Computed values

At the HSE06 on r²SCAN geometries level, a Zn atom (bonded to 4 O; to 5 O without the defect; 2.25 Å from the defect) at an O vacancy (charge 0; the missing O was bonded to 1 Ga and 3 Zn; nearest metals Zn at 1.7 Å, Ga at 1.8 Å, Zn at 2.2 Å, Zn at 3.3 Å and Zn at 3.5 Å) in amorphous InGaZnO4 of low density (5.53 g/cm³) (remark: such values missed their lab check; a learned potential made the glass) shows a C_Q (e²qQ/h) of ⁶⁷Zn of -34.8 MHz.

According to r²SCAN, an O atom (neighbours Zn at 1.89 Å (which has 4 O), Zn at 1.98 Å (4 O), In at 2.08 Å (6 O), In at 2.32 Å (6 O)) in In-Ga-Zn oxide (amorphous, 5:1:3 metal atomic ratio) (pristine structure from quench run 3) (remark: not checked against measurements; a learned potential made the glass) has a ΔE_B(O 1s, initial state) with respect to the pristine-film O average of -0.19 eV.

At the r²SCAN+rVV10 level, I/RuAl(110) with 12.0 I atoms nm⁻² adsorbed on the originally clean surface (in-plane supercell area: 1.00 nm2) (remark: a rebuilt layer, which a real surface needn't reach; r2SCAN+rVV10's magnetism here may be an artefact) shows a q_Ru from Bader analysis before modification, averaged over surface Ru that will bond to 1 added I of -1.94 e, an avg. Bader partial charge, surface Ru carrying 1 added I, after modification of -1.84 e, an avg. Ru-Al back bond length, surface before modification, intact bonds, surface Ru with 1 added I of 2.575 angstrom and a ⟨d(Ru–Al)⟩ of the intact back bonds after modification for surface Ru bonded to 1 of the added I atoms of 2.585 angstrom.

According to r²SCAN on r²SCAN+rVV10 geometries, a surface Si atom (bonded to 3 O, and to O of the adsorbate; 2.3 Å below the adsorbate-free surface's top heavy atom) beside reacted O3 (turned into CH3O3 (with CH3 from the slab, on Si)) on α-cristobalite SiO₂(101) surface with 4.9 Si-CH₃ groups per nm² (coverage 0.61 × 10¹⁴ cm⁻²) (remark: other products may be lower) has a Bader atomic charge q(Si) in the electronic ground state of 3.22 e and a Si Bader charge (core-hole state, incl. hole charge) of 3.47 e.

According to r²SCAN, interstitial Ag in amorphous TiN (initially placed in the largest voids and relaxed, averaged over sites) (remark: a learned potential made the glass) has a q_Bader(Ag) at the energy minimum of -0.37 e, a volume enclosed by the zero-flux surfaces around Ag at its equilibrium site of 19.7 Å³, a magnetic moment of Ag at rest (not at a saddle point) of 0.0 μ_B and a d_min(Ag–X) at rest, X = any neighbouring atom of 2.25 angstrom.

At the PBEsol on r²SCAN geometries level, an extra Mo atom in amorphous Zn2SiO4 (charge +4, Fermi level at mid-gap, mean over cells' lowest sites) (remark: not checked against measurements; a learned potential made the glass) shows an insertion energy relative to bulk Mo of 0.63 eV and an E_sol vs. isolated Mo atom of -6.48 eV.

According to PBE0-D3(BJ)//ωB97X-D3(BJ), an intermediate of the gas-phase reaction MoO2Br2 + Si(NH2)3 → MoO2Br + SiBr(NH2)3 (doublet, with both the old and the new bonds; second reactant: a molecular model of a K centre, which is a threefold Si with an unpaired electron; surface modeled: silicon nitride) (remark: not checked against measurements) has a ΔH(298 K) relative to separated reactants of -170.4 kJ/mol.

At the r²SCAN+rVV10//rev-vdW-DF2 level, Ir(cyclo[C(CHCH₃)CHCHCHCH])(cod)* → Ir(cod)* + cyclo[C(CHCH₃)CHCHCHCH]* on Ir(111) (cod: 1,5-cyclooctadiene) (remark: this method puts whole depositions too far uphill) shows a surface reaction energy ΔE, each adsorbate in its own cell of -0.54 eV.

According to r²SCAN+rVV10, the reaction P=O + H2O → P(OH)-OH of one molecule with one P=O bond in phosphosilicate glass with one P to eight Si (modelled as Si32P4O74) (at one 1.46 Å bond picked as typical, with the attacked P bonded to 4 O, and the double bond's O to 1 P, at the transition state) (remark: the glass is a bond-switching model) has a net charge on the attacked P by Bader partitioning of 3.73 e, a Bader charge on the O atom of the double bond of -1.42 e, a Bader charge of the molecule-derived O of -1.27 e and a Bader charge on the transferred H atom of 0.64 e.

According to r²SCAN, titanium at the coincidence-site-lattice interface between aluminum (111) and titanium-terminated TiN(111) (interfacial solute density of one atom per 0.90 nm², 13:12 surface cells in coincidence at 16.1°, TiN side strained by -1.7% and -1.7%) (remark: not checked against measurements; an idealized interface, with no sites tried inside the TiN; may depend on the cell's size; the fracture surfaces are metastable; the conductor would break within itself first) has a free-surface segregation energy of a solute from a substitutional site in bulk Al to the Al fracture surface (negative if bound) of -0.06 eV.

According to LAK on r²SCAN geometries, a Ga atom (bonded to 4 O; 3.66 Å from the defect) at interstitial H (charge +1; as a hydroxyl; nearest metals In at 2.4 Å, In at 2.5 Å, Ga at 2.6 Å, In at 2.8 Å and In at 3.0 Å) in In-Ga-Zn oxide (amorphous, 2:1:1 metal atomic ratio) (remark: such values missed their lab check; a learned potential made the glass) has a gallium-71 quadrupolar coupling C_Q of 21.6 MHz.

At the PBE0-D3(BJ) level, the gas-phase reaction AlH2(EtCp) → AlH2(CH3) + cyclo[C(CH2)CHCHCHCH] (remark: the same calculation in ωB97M-V missed its lab check on main-group barriers; a bond opens before this saddle, over an unknown barrier) shows an enthalpy of activation at 298 K for a single step of 200.1 kJ/mol and a ΔS‡(298 K, 1 bar), single step of -9 J/(mol K).

At the r²SCAN+rVV10 on rescaled rev-vdW-DF2 geometries level, Al in place of one W atom 4.4 Å below the W(110) surface (remark: the same calculation in rev-vdW-DF2 missed its lab check on pure metals) shows an Al-for-W substitution energy vs. solid aluminum and tungsten of 0.06 eV.

At the DD-RSH-CAM level, As on Al's site in α-Al2O3 (R-3c) shows a nearest-neighbor As-O distance (charge state +2) of 1.78 angstrom, a displacement of As from the lattice site in charge state +2 of 0.07 angstrom, a nearest-neighbor As-O distance (charge state 0) of 2.01 angstrom, a displacement of As from the lattice site in charge state 0 of 0.10 angstrom, a nearest-neighbor As-O distance (charge state -1) of 1.96 angstrom and a displacement of As from the lattice site in charge state -1 of 0.63 angstrom.

According to r²SCAN+rVV10, initially bare Cu(110), after adsorbing 11.2 I per nm² (0.72 nm² cell) (remark: a rebuilt layer, which a real surface needn't reach; from a provisional projection) has an initial-state average ICOHP of the back bonds to Cu left unbroken, for surface Cu that gains 1 added I neighbours of -0.84 eV and a post-modification mean ICOHP of surviving Cu-Cu back bonds at surface Cu bonded to 1 added I of -0.85 eV.

According to r²SCAN, Y-doped tetragonal (P42/nmc) ZrO₂ with Y on 6.25% of cation sites and compensating vacancies on 1.56% of O sites (in-plane lattice fixed to the polar phase's (001) plane at -2% biaxial strain, most stable orientation of this phase, one Zr₃₀Y₂O₆₃ special quasirandom structure) (remark: the same calculation in r2SCAN+rVV10 missed its lab check) has a mean static dielectric constant at fixed strain of 37.5, a static relative permittivity perpendicular to the film plane, strain held fixed, 4-fold axis lying in the plane of 48.6, a smallest eigenvalue of the static ε_r tensor at zero strain change of 20.7, an intermediate principal static dielectric constant (strain-clamped) of 42.0 and a largest eigenvalue of the static dielectric tensor at fixed strain of 49.7.